First-principles data

Calculations on TaTiGe2Si2 (C2/m) with r2SCAN meta-GGA yield a ⟨d⟩ from the Ti site to its 10 NNs of 2.749 Å. With r2SCAN meta-GGA, we obtain for TaNbTiSi6 (P2) a ⟨d⟩ from the Ti site to its 10 NNs of 2.680 Å.